DFT results

crystal; symmetry; case; method; surface energy σ [J/m²]
Ca3MoO6; P21/c, monoclinic; (001)-oriented surface; r2SCAN meta-GGA; 1.04
LiMg3Ga3; Cmcm, orthorhombic; (131)-oriented surface; r2SCAN meta-GGA; 0.73
B2F4; P21/c; (101) surface; r2SCAN+rVV10; 0.18
LaB2C2; P4/mbm, tetragonal; (001)-oriented surface; r2SCAN meta-GGA; 1.50
Ca2HfO4; P42/ncm, tetragonal; (100)-oriented surface; r2SCAN meta-GGA; 1.00
PZT 60/40; Cm, monoclinic; (010)-oriented surface; r2SCAN meta-GGA; 1.12
β-thorium orthosilicate; -; (011)-oriented surface; r2SCAN meta-GGA; 0.79
Ca2GeS4; Pnma, orthorhombic; (100)-oriented surface; r2SCAN+rVV10; 0.69
Cd2Mn3O8; C2/m, monoclinic; (100)-oriented surface; r2SCAN+U; 0.97
Zn2Sn2As3N; C2, monoclinic; (110)-oriented surface; r2SCAN meta-GGA; 0.71
Ti3InB; Pm-3m; (310) surface; r2SCAN meta-GGA; 2.30
GaAlN2; Pmc21; (130) surface; r2SCAN meta-GGA; 2.19